Simulation summary

According to r2SCAN on HSE06 geometries, Sc$_{\mathrm{Si}}$ in diamond cubic Si (charge 0, spin 1/2, about Cs symmetry, nucleus: Si with 4 Si at 2.35 to 2.36 Å, 3.39 Å from the atom with the most spin, mean of 3 alike) (remark: sensitive to the k-mesh; rough, as it's sensitive to the k-mesh; the isotropic part lacks core polarization) has an isotropic ²⁹Si hyperfine parameter A$_{iso}$ of -21.7 MHz and an anisotropic ²⁹Si hyperfine constant b (A∥ = a + 2b) of -4.05 MHz.